Calculated properties

CdIn2SnO6 (P-6m2) / rev-vdW-DF2 (remark: doubtful: it includes the strain energy of another functional's geometry) / formation energy: -1.4 eV/atom
Ni₂Pd (Immm) / MACE-MPA-0 (machine-learned potential) / formation energy: 0.0 eV/atom
InAgSe (P4/mmm) / optB86b-vdW (remark: doubtful: it includes the strain energy of another functional's geometry) / formation energy: 0.1 eV/atom
WTaTiN₃ (Pm) / GGA-PBEsol / formation energy: -1.3 eV/atom
ZnMg₂O₃ (P3m1), P3m1 order with 17% unlike pairs / LDA / formation energy: -2.6 eV/atom
Li3AgMn2F12 (P-3) / PBE+U / formation energy: -2.7 eV/atom
VTaO₅ (I4mm) / r²SCAN / formation energy: -2.6 eV/atom
La7Pt3 (P63mc) / r²SCAN / formation energy: -0.8 eV/atom
CeMg2Si2-type Pd₂BaAs₂ / LAK (remark: doubtful: it includes the strain energy of another functional's geometry) / formation energy: -0.7 eV/atom
Sn₃ZnO₄ (P4/mmm) / MACE-MPA-0 (machine-learned potential) / formation energy: -1.1 eV/atom
kappa-AlFe₃C / LDA (remark: doubtful: it includes the strain energy of another functional's geometry) / formation energy: -0.2 eV/atom
PbMg₃ (P6₃/mmc) / PET-OMat-S (machine-learned potential) / formation energy: 0.0 eV/atom
NiMgO₂ (R3̄m) / LDA (remark: doubtful: it includes the strain energy of another functional's geometry) / formation energy: -2.0 eV/atom
BaGeCl₄ (P4/nmm) / rev-vdW-DF2 / formation energy: -1.8 eV/atom
La₂Na₂Sb₂O (Imm2) / MACE-MPA-0 (machine-learned potential) / formation energy: -1.5 eV/atom
BiRuSr₂O₆ (Fm3̄m) / GGA-PBEsol (remark: not the ground state) / formation energy: -1.8 eV/atom
wurtzite SiGe / GGA-PBEsol / formation energy: 0.0 eV/atom
CuAgSe (Cmcm) / MACE-MPA-0+D3(BJ) (machine-learned potential) / formation energy: 0.0 eV/atom
TiW3Si8 (Immm) / PET-OMat-S (machine-learned potential) / formation energy: -0.4 eV/atom
SnAg₃ (Pm3̄m) / LDA / formation energy: 0.0 eV/atom; vs observed: SnAg3 (Pmmn): formation enthalpy -16.8 kJ/mol (298 K)
MnFeCo6 (P4/mmm) / GGA-PBE / formation energy: 0.1 eV/atom
ReMoSe₄ (P6̄m2) / rev-vdW-DF2 / formation energy: -0.4 eV/atom
Al₃LuO₆ (R3) / GGA-PBE / formation energy: -3.1 eV/atom
ZnCdSSe (P6̄m2) / optB88-vdW / formation energy: -0.5 eV/atom